one Ta atom on free-standing pristine monolayer h-BN, at 6% biaxial tension, where it lands, in a periodic sheet of 72 atoms / r2SCAN+rVV10 / energy of the highest occupied state referenced to the atom-side vacuum level -4.15 eV / E_LUMO − E_vac (atom side) -2.77 eV
2H-WS2 (P63/mmc) with Cl on 1.56% of the S sites (5.7×10²⁰ cm⁻³), bulk layered crystal, periodic array of neutral dopants, at the undoped r2SCAN+rVV10 lattice, site symmetry m, no spin-orbit coupling / LAK on r2SCAN+rVV10 geometries (remark: not checked against measurements; another form is close in energy, and other methods may prefer it; other states lie between the host-like edges) / calculated doping-induced band gap change between the host-like band edges -0.018 eV